DFT results

Calculations on Ca3Th2ZrP6 (C2/m) with r²SCAN shifted to the HSE06 gap yield a RI at 589 nm (close to the ab-plane normal) of 3.26, a n (E ∥ b, λ = 589 nm) of 4.00 and a refractive index at 589 nm for light polarized at 6° to a of 4.11. With DFT-r2SCAN, we obtain for Dy2Ni2Al (Immm) an unscreened plasma energy of the conduction electrons of 3.95 eV, a lowest principal unscreened plasma frequency of 2.85 eV, an energy of the lowest-lying plasmon of 14.53 eV, a plasmonic quality factor −ε1/ε2 at 633 nm of 0.08, an absorptance averaged over the solar spectrum in the opaque limit of 39 % and a luminous transmittance T_lum for a 10 nm thin film of 25 %. With DFT-r2SCAN, we obtain for Cs2LiNp3O12 (R-3m) a modulus of rigidity of 26.2 GPa, an E-modulus of 66.5 GPa, a Poisson's ratio ν of 0.27, a density of 6.22 g/cm3, a bulk modulus of 43.6 GPa and a universal elastic anisotropy index of 1.2. With DFT-r2SCAN, we obtain for K2CuFe(CN)6 (C2/m) a calculated direct band gap of 1.17 eV. With DFT-r2SCAN, we obtain for La2PdZn4Ge3 (P-4m2) a Drude plasma energy ħΩ_p of 3.52 eV, a r.m.s. Fermi speed of 4.97 ×10⁵ m/s, a ρλ of 22.0 ×10⁻¹⁶ Ω m², a ħω_p,min of 2.29 eV, a ħω_p (max) of 3.99 eV and a product of bulk resistivity and mean free path (ρ0λ) along the optimal axis of 17.9 ×10⁻¹⁶ Ω m². With DFT-r2SCAN, we obtain for LaSc2NiIr2Sn3 (Amm2) a lightness (L*) of 76, a redness (a*) of 0.00, a yellowness (b*) of -1 and a chroma C* of 1. Calculations on C4H8O2 (P-1) with r²SCAN+rVV10 shifted to the HSE06 gap yield a static refractive index n(0) of 1.53, a high-frequency dielectric constant ε∞ of 2.34, an index of refraction n for 589 nm light of 1.54, a static electronic birefringence of 0.095, a birefringence Δn at 589 nm of 0.100 and a V-number of 71. Calculations on TlPb2InBr6 (R3) with r²SCAN+rVV10 yield an energy above the hull (EAH) of 68 meV per atom, a cohesion energy of 2.93 eV per atom, a density of 5.50 g/cm3 and a DFT+SOC formation energy of -0.846 eV per atom. With DFT-r2SCAN, we obtain for BaPtZn2 (R3m) a formation energy of -0.6 eV per atom. With DFT-r2SCAN, we obtain for Ba3AlSn3 (C2/m) (remark: metallic, and in good metals electrons carry most of the heat) a B/G ratio of 1.58, a vl of 3.28 km s⁻¹, a shear sound velocity of 1.92 km s⁻¹, an average sound speed v_avg of 2.13 km s⁻¹, a Debye temp. of 192 K and a minimum lattice thermal conductivity of 0.36 W/(m·K). With DFT-r2SCAN, we obtain for BaYZn2Ge2 (P-3m1) a spectral reflectance R(λ) at 450 nm of 38 %, a spectral reflectance R(λ) at 550 nm of 46 %, a spectral reflectance R(λ) at 633 nm of 49 % and a spectral reflectance R(λ) at 650 nm of 50 %. With DFT-r2SCAN, we obtain for MnNi9Ge2 (P4/mmm) a Mn 3d PDOS at EF (states/eV/Mn atom) of 0.21, a Ni 3d PDOS at EF (states/eV/Ni atom) of 0.71, a Ge 4s PDOS at EF (states/eV/Ge atom) of 0.043 and a Ge 4p PDOS at EF (states/eV/Ge atom) of 0.19. With DFT-r2SCAN, we obtain for Sr2Tc2Ge2N (C2/m) a volume per atom of 20 Å^3/atom. With DFT-r2SCAN, we obtain for YMgNiZn (F-43m) a modulus of rigidity of 34.2 GPa, an E-modulus of 89.2 GPa, a Poisson's ratio ν of 0.30, a density of 5.43 g/cm3, a bulk modulus of 75.6 GPa and a universal elastic anisotropy index of 0.07. Calculations on MgHgI3 (C2/m) with r²SCAN+rVV10 yield a mean Mg Bader volume of 6.6 Å3, a mean Hg Bader volume of 31.7 Å3 and a mean I Bader volume of 48.4 Å3. With DFT-r2SCAN, we obtain for FeCo6Ga5 (Cmmm) a volume per atom of 12 Å^3/atom. Calculations on SrLaPt2 (Amm2) with DFT-r2SCAN yield an unscreened plasma energy of the conduction electrons of 4.14 eV, a lowest principal unscreened plasma frequency of 3.60 eV, an energy of the lowest-lying plasmon of 10.52 eV, an absorptance averaged over the solar spectrum in the opaque limit of 52 %, a luminous transmittance T_lum for a 10 nm thin film of 28 % and a width of the hyperbolic region of 0.00 eV. Calculations on BaPt2SnBi (P2_1/m) with r²SCAN+rVV10 yield a spectral reflectance R(λ) at 450 nm of 38 %, a spectral reflectance R(λ) at 550 nm of 48 %, a spectral reflectance R(λ) at 633 nm of 57 % and a spectral reflectance R(λ) at 650 nm of 58 %. With DFT-r2SCAN, we obtain for Ca2Pd3PtGa4 (P-4m2) a bulk modulus B0 of 98 GPa. With DFT-r2SCAN, we obtain for CaIn2S4 (Cmcm) a formation energy of -1.2 eV per atom. With r²SCAN+rVV10, we obtain for tin-119 Mössbauer spectra of Ca2SnP (Cmcm) a Sn Mössbauer isomer shift with respect to CaSnO3 or SnO2 of 2.49 mm/s, a Sn Mössbauer ΔEQ of 0.51 mm/s, an electric field gradient (EFG) Vzz at tin nuclei of -6.03 ×10²¹ V/m² and a (Vxx − Vyy)/Vzz at the Sn site of 0.28. Calculations on Ca2Ag3 (R-3m) with DFT-r2SCAN yield a ρλ product along the least favorable axis of 16.7 ×10⁻¹⁶ Ω m². With DFT-r2SCAN, we obtain for Ca2Au2ZnIn3 (Cm) a bulk modulus B0 of 67 GPa. Calculations on CsHICl (Pm) with r²SCAN+rVV10 yield an energy above the hull (EAH) of 49 meV per atom, a cohesion energy of 2.66 eV per atom, a density of 3.17 g/cm3 and a DFT+SOC formation energy of -1.179 eV per atom.